* Nb2CAs MAX phase (P63/mmc): r2SCAN+D4 longitudinal sound velocity 7.07 km s⁻¹, speed of sound (shear) 4.08 km s⁻¹, T_Debye 553 K; vs experiment: Debye temperature = 520 K (211 MAX phase, calorimetric)